{"formula": "m-hafnium oxide", "case": "complex of a La-on-Hf substitution and a vacant O site, on the O site with 3 Hf neighbours at a mean 2.08 Å, net spin 0 μB at charge +1 and 1 μB at charge 0", "xc": "HSE06 + one-dimensional multiphonon theory", "remark": "from an extrapolated curve; near or past the s-wave limit, so it only shows fast capture; such values missed their lab check badly, and real capture can be far faster", "direct NMP electron capture cross section, 300 K, charge state +1 [cm²]": 2e-14, "direct NMP electron capture cross section, 150 K, charge state +1 [cm²]": 2.6e-14, "direct NMP electron capture cross section, 450 K, charge state +1 [cm²]": 1.7e-14, "C_n (300 K, direct multiphonon capture, defect charge q = +1 before capture) [cm³/s]": 1.9e-07, "E_σ for electron capture near 300 K, initial charge state q = +1 [eV]": -0.01}
{"formula": "β-silicon nitride", "case": "complex of a P-on-Si substitution and H in an interstitial position, net spin 0 μB at charge +2 and 1 μB at charge +1, in a metastable form at charge +2", "xc": "r²SCAN + one-dimensional multiphonon theory with HSE06 coupling", "remark": "a lower electronic state was found; it has rearranged away from the named sites; one charge is never the lowest (negative U); the pair isn't bound at some charges; the carrier changes its orbital on the way; one vibration describes it poorly; from an extrapolated curve; near or past the s-wave limit, so it only shows fast capture; such values missed their lab check badly, and real capture can be far faster", "direct NMP electron capture cross section, 300 K, charge state +2 [cm²]": 3.9e-13}
{"formula": "wurtzite gallium nitride", "sg": "P6₃mc", "case": "Ti-on-Ga substitution, net spin 0 μB at charge +1 and 1 μB at charge 0", "xc": "HISS + one-dimensional multiphonon theory with HSE06 coupling", "remark": "other routes probably dominate; depends on where the coupling is taken; such values missed their lab check badly, and real capture can be far faster", "direct NMP electron capture cross section, 300 K, charge state +1 [cm²]": 2e-17}
{"formula": "silicon-I", "case": "Te–vacancy pair, net spin 1 μB at charge +1 and 2 μB at charge 0", "xc": "DD-r²SCAN + one-dimensional multiphonon theory with HSE06 coupling", "remark": "the spin is unsure; the carrier changes its orbital on the way; from an extrapolated curve; other routes probably dominate; such values missed their lab check badly, and real capture can be far faster", "direct NMP electron capture cross section, 300 K, charge state +1 [cm²]": 4.3e-19}
{"formula": "InGaZnO₄ (IGZO)", "sg": "P2/m", "case": "complex of a vacant Zn site and H in an interstitial position, with its cations ordered, net spin 1 μB at charge +2 and 0 μB at charge +1", "xc": "HISS + one-dimensional multiphonon theory with HSE06 coupling", "remark": "the carrier changes its orbital on the way; from an extrapolated curve; depends on where the coupling is taken; such values missed their lab check badly, and real capture can be far faster", "direct multiphonon hole capture cross-section at 300 K, charge state +1 [cm²]": 4.6e-18}
{"formula": "4H-silicon carbide", "sg": "P6₃mc", "case": "Co-on-Si substitution, on the hexagonal site of Si, net spin 1 μB at charge 0 and 2 μB at charge -1, in a metastable form at charge -1", "xc": "r²SCAN + one-dimensional multiphonon theory with HSE06 coupling", "remark": "from an extrapolated curve; other routes probably dominate; such values missed their lab check badly, and real capture can be far faster", "direct NMP electron capture cross section, 300 K, charge state 0 [cm²]": 1.8e-20, "direct multiphonon hole capture cross-section at 300 K, charge state -1 [cm²]": 7e-18}